Calculated properties

RbIrTaO6 in Imm2 was studied in r2SCAN+rVV10, where its volumetric mass density equals 6.80 g/cm³, its energy relative to the most stable decomposition products equals 25 meV/atom and its energy of cohesion equals 5.68 eV/atom.
Within r2SCAN meta-GGA, Na₃CrO₄ in I4̄2m, #121 is found to have a volumetric mass density of 2.64 g/cm³ and an energy of cohesion of 4.23 eV/atom.
Within r2SCAN+rVV10, RuOI₂ in Immm, #71 is found to have a calculated energy gap of 0.00 eV.
Within r2SCAN meta-GGA, CuO (cupric oxide) in P4₂/mmc, #131 is found to have a magnetization M of 0.00 μB per atom.
hexagonal Pd₂Ge in P6̄2m, #189 was studied in DFT (PBE), where its shear modulus G equals 39 GPa and its Young's modulus equals 107 GPa.
Within r2SCAN meta-GGA, NaLaS₄ in I422, #97 is found to have a ΔHf of -1.40 eV/atom.
Within DFT (PBE), Cs₃NaTe in Pnma, #62 is found to have a calculated energy gap of 0.10 eV.
MgV4O5 in C2/m was studied in r2SCAN meta-GGA, where its ΔHf equals -2.36 eV/atom.
Within r2SCAN+U, TlAgTiF₇ in P2₁, #4 is found to have a magnetization M of 0.00 μB per atom.
Within HSE06 hybrid DFT, MgTe₂ (magnesium ditelluride) in Pnnm, #58 is found to have a calculated direct gap Eg^dir of 1.46 eV.
Ca₂BiVO₆ in Cmc2₁, #36 was studied in r2SCAN+rVV10, where its atomic volume equals 14.4 Å^3/atom.
K₃Fe₄O₈ in P4̄, #81 was studied in r2SCAN+U, where its volumetric mass density equals 3.18 g/cm³ and its energy relative to the most stable decomposition products equals 53 meV/atom.
Mo₃SeBr₇ in P3m1, #156 was studied in r2SCAN+U+rVV10, where its volumetric mass density equals 5.01 g/cm³ and its energy relative to the most stable decomposition products equals 10 meV/atom.
YHf₂NbO₈ in P1, #1 was studied in r2SCAN meta-GGA, where its atomic volume equals 11.8 Å^3/atom.
Within r2SCAN+rVV10, Li2Tl2HfSe4 in P42/nnm is found to have an atomic volume of 27.1 Å^3/atom.
SrGa₂Se₄ (strontium selenogallate) in Cccm, #66 was studied in HSE06 hybrid DFT, where its calculated direct gap Eg^dir equals 2.88 eV.
SrPb₂NiO₆ in R3, #146 (double counting: following, kelvin: 600) was studied in PBEsol+DMFT at 600 K, paramagnetic, where its paramagnetic bandgap Eg calculated with DMFT equals 1.0 eV, its largest long-lived local moment of the paramagnet along a single axis from dynamical mean-field theory equals 1.8 μB and its highest DMFT-calculated instantaneous local moment along the quantization axis equals 1.90 μB.
Within r2SCAN+rVV10, NaNi₃AlO₈ in P3̄m1, #164 is found to have a ΔHf of -1.53 eV/atom.
GeNb₂Te₄ in P2₁/c, #14 was studied in r2SCAN meta-GGA, where its magnetization M equals 0.00 μB per atom.
K₂BaI₄ in I4̄2d, #122 was studied in HSE06 hybrid DFT, where its calculated energy gap equals 4.94 eV.
Within DFT (PBE), HfAsH in P63/mmc is found to have a ΔHf of -0.73 eV/atom.
Within DFT (PBE), PbI2 in C2/m is found to have a calculated direct gap Eg^dir of 2.02 eV. In the lab, PbI2 (hexagonal, P-3m1) shows a band gap of 2.32 eV (298 K).
CoRe2O8 in C2/m was studied in r2SCAN+rVV10, where its volumetric mass density equals 5.95 g/cm³, its energy relative to the most stable decomposition products equals -31 meV/atom and its energy of cohesion equals 5.65 eV/atom. Experimentally, CoRe2O8 (phase not stated) has a density of 5.33 g/cm³.
Within r2SCAN meta-GGA, LiRhGe in Pnma, #62 is found to have a volumetric mass density of 6.47 g/cm³, an energy of cohesion of 4.21 eV/atom and a DOS(EF) of 0.271 per eV per atom.